Calculated properties

Compound & Space group & Case & Functional & Result \\
\hline
CdZn2S3 & P3m1, #156 & lattice fixed to that of CdZn2Se3 & LDA & mean distance to the nearest neighbour 2.430 Å; mean distance from the S site to its 4 nearest neighbours 2.482 Å \\
Ti2ZrMoC4 & C2/m, #12 & (001) plane strained biaxially by +2.25%, remaining dimensions unchanged & r2SCAN & mean distance to the nearest neighbour 2.195 Å; shortest distance from C to its first shell of neighbours 2.159 Å; longest distance from C to its first shell of neighbours 2.311 Å \\
In2GaAlSb4 & R3m & +3% biaxial strain in the (0001) plane, other dimensions held & PBEsol & mean distance to the nearest neighbour 2.747 Å; shortest distance from In to its first shell of neighbours 2.838 Å; longest distance from In to its first shell of neighbours 2.858 Å \\
FeCoPtNi & Pmmm, #47 & -1.5% strain along [010], no Poisson relaxation & PBEsol & mean distance to the nearest neighbour 2.523 Å; shortest distance from Pt to its first shell of neighbours 2.523 Å; longest distance from Pt to its first shell of neighbours 2.570 Å \\
CoPt2Ni & Cmmm, #65 & (010) plane strained biaxially by +2%, remaining dimensions unchanged & PBEsol & mean distance to the nearest neighbour 2.640 Å; shortest distance from Pt to its first shell of neighbours 2.640 Å; longest distance from Pt to its first shell of neighbours 2.726 Å \\
GeSb2S4 & I-4m2, #119 & lattice fixed to that of GeSb2Se4 & r2SCAN & mean distance to the nearest neighbour 2.767 Å; mean distance from the S site to its first shell of neighbours 2.829 Å \\
AgCrHfS4 & P2/m, #10 & +1.6% strain along [100], no Poisson relaxation & PBEsol & mean distance to the nearest neighbour 2.465 Å; shortest distance from Hf to its first shell of neighbours 2.514 Å; longest distance from Hf to its first shell of neighbours 2.523 Å \\
PtPdSi2 & Pmc21, #26 & shear strain of +3% between the [010] and [100] directions & PBE & mean distance to the nearest neighbour 2.441 Å; shortest distance from Si to its first shell of neighbours 2.428 Å; longest distance from Si to its first shell of neighbours 2.904 Å \\